According to LAK, Al2PSb (Pmc21) (remark: doubtful: it includes the strain energy of another functional's geometry) has a formation energy per atom of -0.42 eV atom⁻¹. According to HSE06, BiNbO4 (P-1) has a formation energy per atom of -2.13 eV atom⁻¹.